Computed values

At the SCAN level, TiLuSc2O6 [R32] (remark: doubtful: it includes the strain energy of another functional's geometry) shows a formation enthalpy of -3.5 eV atom⁻¹. At the SevenNet-0 (machine-learned potential) level, magnesium hafnate [R3c] shows a formation enthalpy of -3.2 eV atom⁻¹. According to GGA-PBE, Y3Fe3Ga4Al4 [Immm] has a formation enthalpy of -0.5 eV atom⁻¹. At the LDA level, La2NiO4 [Fmmm] (remark: doubtful: it includes the strain energy of another functional's geometry) shows a formation enthalpy of -2.9 eV atom⁻¹. At the GGA-PBEsol level, HfVO4 [Cmmm] shows a formation enthalpy of -2.9 eV atom⁻¹. According to AM05, RhCoAl2 [P4/mmm] (remark: doubtful: it includes the strain energy of another functional's geometry) has a formation enthalpy of -0.8 eV atom⁻¹. According to r²SCAN, NaMnP [P4/nmm] (remark: doubtful) has a formation enthalpy of -0.5 eV atom⁻¹. According to LDA, titanium orthosilicate [P-6m2] has a formation enthalpy of -3.1 eV atom⁻¹. According to GGA-PBE, Sn2GeSe3 [P-3m1] has a formation enthalpy of -0.4 eV atom⁻¹. At the MACE-MPA-0 (machine-learned potential) level, SrSi6N8 [Imm2] shows a formation enthalpy of -1.2 eV atom⁻¹. At the MACE-MPA-0 (machine-learned potential) level, ordered Sn0.5Ge0.5BiSbSe4 [P2] shows a formation enthalpy of -0.3 eV atom⁻¹. According to PBE+U, Ag2NiVF7 [Imma] has a formation enthalpy of -2.3 eV atom⁻¹.